r2SCAN molecular dynamics predicts that the As primary knock-on atom (PKA) in GaAs (F-43m, cubic) (bonded to 4 Ga, 144-atom cell at 0 K, kicked about 3° off [100], 52° from pointing at a bonded neighbour, on a line that passes 1.9 Å from the Ga atom 4.3 Å ahead, one trajectory after a recoil of 13.1 eV) has a kinetic energy of the primary knock-on atom at 62.1 fs of 3.23 eV, a kinetic energy of the primary knock-on atom at 92.14 fs of 0.76 eV, a kinetic energy of the primary knock-on atom at 137.14 fs of 0.27 eV, a kinetic energy of the primary knock-on atom at 204.64 fs of 0.16 eV, a kinetic energy of the primary knock-on atom at 302.14 fs of 0.17 eV and a kinetic energy of the primary knock-on atom at 452.14 fs of 0.02 eV. rev-vdW-DF2 gives the surface reaction Hacac(ads) → acac(ads) + H(ads) on Co(0001) (Hacac: acetylacetone (enol), acac: acetylacetonate) an O-H bond length in the transition state (breaking bond) of 1.31 angstrom, a TS imaginary mode frequency with a frozen slab (absolute value) of 1256 cm-1, a net QTAIM charge on the adsorbate in the transition state of -0.86 e and a zero-point vibrational energy correction to the forward reaction barrier of -0.20 eV. r2SCAN on r2SCAN+rVV10 geometries gives an O atom (in CHO2; bonded to C, and to 2 Mo of the surface) of reacted HCOOH (split into CHO2 (on Mo) and H (on O)) on Mo(110), with half a layer of O in threefold hollows (2×1) (coverage 0.89 per nm²) (remark: other products may be lower) a ground-state Bader charge of O of -1.22 e, an O Bader charge (core-hole state, incl. hole charge) of -0.76 e and an increase in the adsorbate's Bader electron population with the core hole (an overestimate of the charge transfer) of 0.58. HISS gives the Se–Se complex (Se_Si–Se_Si) in diamond cubic Si (net spin 1 μB at charge +1 and 0 μB at charge 0) (remark: depends on the cell's size; such values missed their lab check) a vertical PL energy, conduction band electron captured by the defect at q = +1 of 0.12 eV, a vertical defect-to-conduction-band transition energy, initial charge 0 of 0.14 eV, an E_em for hole capture at q = 0 (vertical, if radiative) of 1.27 eV and a vertical absorption energy for exciting a valence band electron to the defect at charge +1 of 1.30 eV. LAK on r2SCAN geometries predicts that ZnO (P63mc) with Mo on 2.78% of the Zn sites (1.2×10²¹ cm⁻³) (periodic array of neutral dopants, at the undoped r2SCAN lattice, site symmetry 3m, no spin-orbit coupling) (remark: not checked against measurements) has a mean energy of the lowest minority-spin Mo d level in the conduction band (above the valence band edge) of 3.37 eV, a bottom of the lowest minority-spin Mo d level in the conduction band (above the valence band edge) of 3.34 eV, a top of the lowest minority-spin Mo d level in the conduction band (above the valence band edge) of 3.41 eV, a filling of the lowest minority-spin Mo d level in the conduction band of 0.0 % and a share on Mo of the lowest minority-spin Mo d level in the conduction band of 70 %. r2SCAN+rVV10 predicts that rutile-type TiO2 with 2 substitutional Er on the Ti sublattice and 1 vacancy on the O sublattice per 12-formula-unit cell (lowest arrangement found, stress-free, space group Pm) (remark: not checked against measurements; the rutile cell can't hold a distortion that may lower it; its symmetry isn't settled; 4f levels left out) has an oxygen character of the valence-band-edge states of 0.98, a fraction of Ti character at the bottom of the conduction band of 0.89 and a fraction of O character at the bottom of the conduction band of 0.09. r2SCAN+rVV10 gives wurtzite AlN with 16.7% Sb on the cation sublattice (stress-free, one quasi-random Al40Sb8N48 cell) a mean Born effective charge of aluminum at right angles to the c axis of 2.72 e, a mean Z*_33 of Al (3 ∥ c) of 2.82 e, a mean Born effective charge of antimony at right angles to the c axis of 3.09 e, a mean Z*_33 of Sb (3 ∥ c) of 3.49 e, a mean Born effective charge of nitrogen at right angles to the c axis of -2.78 e and a mean Z*_33 of N (3 ∥ c) of -2.93 e. ωB97M-V//ωB97X-D3(BJ) gives the gas-phase dissociative electron attachment e⁻ + SnH2Et2 → SnHEt2⁻ + H (remark: not checked against measurements) a minimum energy thermochemically required for the reaction at 0 K of 1.56 eV. DD-RSH-CAM predicts that interstitial Zn (Zn_i) in diamond-cubic Ge (remark: a charge may not be stable; a lower state may be missing; this method missed its lab check) has a highest stable charge state of 2 e. r2SCAN on r2SCAN+rVV10 geometries predicts that reacted HI (split into I (on Ru) and H (on Ru)) on bare Ru(0001) surface (coverage 0.99 per nm²) (remark: other products may be lower) has a work function of the adsorbate-covered surface of 4.73 eV. r2SCAN+rVV10 predicts that a single Ti adatom on free-standing pristine graphene under 6% biaxial tensile strain (remark: this method missed its lab check) has a depth of the deepest binding site below the free-atom energy (positive if bound) of 2.25 eV, a penetration transition-state energy vs. free atom of 2.14 eV, an adsorption energy at the most stable site relative to bulk Ti, negative if more stable than the bulk of 2.63 eV and an E_TS for penetration vs. bulk Ti of 7.02 eV. HSE06 on r2SCAN geometries predicts that an O atom (bonded to 2 Ga and 1 Zn at 1.88 to 1.96 Å) in amorphous Ga-Zn oxide (Ga:Zn = 1:1) (defect-free, quenched sample 1) (remark: such values missed their lab check; a learned potential made the glass) has a ¹⁷O QCC (C_Q) of 4.42 MHz.